DFT results

HSEsol run on alpha-aluminium oxide, Mg–Zr complex (Mg(Al)–Zr(Al)), ground-state structure at each charge state q (remark: the supercell may bias an open shell's anisotropy; not checked against measurements) finished: min eig(Pij), elastic dipole tensor, q = +1, EF − E_VBM = 0 (positive for expansion) = 22.6 eV, intermediate principal component of the defect elastic dipole in charge state +1, Fermi energy at the valence-band maximum, positive for a defect that expands the host = 24.7 eV, P_max(q = +1, EF = E_VBM), largest eigenvalue of the elastic dipole tensor (positive = expansion) = 27.0 eV